Formula; Symmetry; System; Method; Remark; Result
scandium oxyiodide (ScOI); -; atomically thin sheet; r²SCAN; -; E_vac − E_CBM 3.7 eV
tetragonal Ba2 Ir1 O4; I4/mmm; (100) surface plane, 4.0 Å film; SevenNet-0 (machine-learned potential); -; specific surface energy 0.5 J m-2
cubic Cr1 Rh3; Pm-3m; Pt_Rh, 4.17% Pt; GGA-PBEsol; -; "density of electronic states g(E) within roughly 0.4 eV on either side of the Fermi level 0.989 states/eV per atom; spin polarization near EF 33.87 %; net μ_spin per cell 9.88 μB; maximum spin magnetic moment on a single atom 1.803 μB"
rhombohedral Ag2 Al7 La3; R-3m; -; GGA-PBEsol; -; density of electronic states g(E) within roughly 0.4 eV on either side of the Fermi level 0.428 states/eV per atom
monoclinic Cl1 H2 Nd1 O2; P2₁/m; -; r²SCAN; -; maximum spin magnetic moment on a single atom 2.672 μB
Mg3Cd2ZnTe6; P-4m2; neutral Cd vacancy, 48-atom cell; r²SCAN; -; "mean outward NN displacement Δr around the defect -0.151 Å; maximum host-atom displacement 0.164 Å"
tetragonal Ag1 Cu1 Hf2; P4mm; (110) surface plane, 7.0 Å film; GAM; -; density of electronic states g(E) within roughly 0.2 eV on either side of the Fermi level 0.848 states/eV per atom
tetragonal Cr1 Fe2 Mn5; I4/mmm; Fe_Mn⁰ (next to 2 Cr, 4 Fe and 6 Mn), 32-atom cell; r2SCAN+rVV10; doubtful; "spin polarization near EF -36.11 %; net μ_spin per cell 73 μB; maximum spin magnetic moment on a single atom 3.587 μB"